Simulation summary

BaSrZrS4 [P21/m] / r²SCAN / lowest optical phonon at the zone centre (negative if imaginary): -61.30 cm⁻¹ / mean electronic relative permittivity: 4.509 / long-wavelength refractive index (mean over directions): 2.123